| Compound | Space group | System | Theory | Result |
|---|---|---|---|---|
| Pt2SSe3 | - | sheet, +4.8% biaxial strain in its plane | DFT (PBE) | mean nearest-neighbor separation 2.513 angstrom; thickness between the outermost atoms 2.502 angstrom; shortest Pt–neighbor distance in the first coordination shell 2.459 angstrom; maximum first-shell bond length around platinum 2.590 angstrom |
| IrCu2Al3 | Cmmm | +3.6% biaxial strain in the (001) plane, other dimensions held | r2SCAN meta-GGA | mean nearest-neighbor separation 2.622 angstrom; shortest Al–neighbor distance in the first coordination shell 2.615 angstrom; maximum first-shell bond length around aluminum 3.077 angstrom |
| Ba3ZrTi2O9 | P4/mmm | +3% biaxial strain in the (100) plane, other dimensions held | DFT (PBEsol) | mean nearest-neighbor separation 2.191 angstrom; shortest Ba–neighbor distance in the first coordination shell 2.833 angstrom; maximum first-shell bond length around barium 3.046 angstrom |
| Fe-Co-Pt compound Fe4Co5Pt | Cmmm | under uniaxial strain of +1% in the [001] direction, other dimensions fixed | DFT (PBEsol) | mean nearest-neighbor separation 2.408 angstrom; shortest Fe–neighbor distance in the first coordination shell 2.381 angstrom; maximum first-shell bond length around iron 2.851 angstrom |